Calculated properties

When the gas-phase dissociative electron attachment e⁻ + Te(NEtMe)2 → Te(NEtMe)⁻ + NEtMe is calculated with B2GP-PLYP-D3(BJ)//ωB97X-D3(BJ) (remark: not checked against measurements), the 0 K thermochemical threshold energy is 0.15 eV. When F-atom loss on electron ionization of gaseous TaF<sub>4</sub>(NH<sub>2</sub>) (products: TaF<sub>3</sub>(NH<sub>2</sub>)⁺ + F + 2 e⁻) is calculated with CCSD(T)//ωB97X-D3(BJ) (remark: not checked against measurements), the 0 K thermochemical threshold energy is 13.06 eV. When the gas-phase dissociative ionization e⁻ + Nb(NtBu)Br → Nb(NtBu)⁺ + Br + 2 e⁻ is calculated with CCSD(T)//ωB97X-D3(BJ) (remark: not checked against measurements; some of this molecule's thresholds have a large triples correction), the 0 K thermochemical threshold energy is 10.60 eV. When the gas-phase dissociative ionization e⁻ + HfCl2(NMe2) → HfCl2 + NMe2⁺ (rearranged) + 2 e⁻ is calculated with PBE0-D3(BJ)//ωB97X-D3(BJ) (remark: not checked against measurements), the 0 K thermochemical threshold energy is 9.99 eV. We ran CCSD(T)//ωB97X-D3(BJ) on the gas-phase ion-pair formation e⁻ + Se(NH2)(NEt2) → Se(NH2)⁻ + NEt2⁺ (rearranged) + e⁻ (remark: not checked against measurements) and found that its 0 K thermochemical threshold energy is 5.72 eV. When the gas-phase dissociative electron attachment e⁻ + RuCpH(CO) → RuCpH⁻ + CO is calculated with CCSD(T)//ωB97X-D3(BJ) (remark: not checked against measurements; some of this molecule's thresholds have a large triples correction; a ground state's spin is unsure), the 0 K thermochemical threshold energy is 1.57 eV. When the reaction CHF<sub>2</sub>CF<sub>2</sub>CHF<sub>2</sub>(g) + e⁻ → CHF<sub>2</sub>CF<sub>2</sub>CF<sub>2</sub>⁻(g) + H(g) (parent molecule: 1,1,2,2,3,3-hexafluoropropane) is calculated with CCSD(T)//ωB97X-D3(BJ) (remark: not checked against measurements), the 0 K thermochemical threshold energy is 2.46 eV. When the gas-phase dissociative electron attachment e⁻ + MgCp(SiH3) → MgCp⁻ + SiH3 is calculated with B2GP-PLYP-D3(BJ)//ωB97X-D3(BJ) (remark: not checked against measurements), the 0 K thermochemical threshold energy is 1.65 eV. We ran ωB97M-V//ωB97X-D3(BJ) on the gas-phase dissociative ionization e⁻ + V(OH)(OEt)3 → V(OEt)3 + OH⁺ + 2 e⁻ (remark: not checked against measurements) and found that its 0 K thermochemical threshold energy is 16.83 eV. When the gas-phase dissociative electron attachment e⁻ + MoO2Cl(NMe2) → MoO2Cl⁻ + NMe2 is calculated with CCSD(T)//ωB97X-D3(BJ) (remark: not checked against measurements; some of this molecule's thresholds have a large triples correction; a ground state's spin is unsure), the 0 K thermochemical threshold energy is 1.36 eV. When the gas-phase dissociative ionization e⁻ + MgCp(iPr) → MgCp + iPr⁺ + 2 e⁻ is calculated with ωB97M-V//ωB97X-D3(BJ) (remark: not checked against measurements), the 0 K thermochemical threshold energy is 9.54 eV. We ran CCSD(T)//ωB97X-D3(BJ) on the gas-phase dissociative electron attachment e⁻ + PCl2(OSiMe3) → PCl2 + OSiMe3⁻ (remark: not checked against measurements) and found that its 0 K thermochemical threshold energy is 1.44 eV. When the gas-phase dissociative electron attachment e⁻ + Se(OiPr)2 → Se(OiPr) + OiPr⁻ is calculated with r²SCAN-D4//ωB97X-D3(BJ) (remark: not checked against measurements), the 0 K thermochemical threshold energy is 0.64 eV. We ran ωB97M-V//ωB97X-D3(BJ) on the gas-phase dissociative ionization e⁻ + MnCp(CO)2(PH3) → MnCp(CO)(PH3)⁺ + CO + 2 e⁻ (remark: not checked against measurements; far from the other functionals; a ground state's spin is unsure) and found that its 0 K thermochemical threshold energy is 7.49 eV. When the gas-phase dissociative electron attachment e⁻ + NbPhCl4 → NbCl4⁻ + Ph is calculated with B2GP-PLYP-D3(BJ)//ωB97X-D3(BJ) (remark: not checked against measurements), the 0 K thermochemical threshold energy is -0.13 eV. When the gas-phase dissociative electron attachment e⁻ + CrCpF → CrF⁻ + Cp is calculated with PBE0-D3(BJ)//ωB97X-D3(BJ) (remark: not checked against measurements), the 0 K thermochemical threshold energy is 2.35 eV.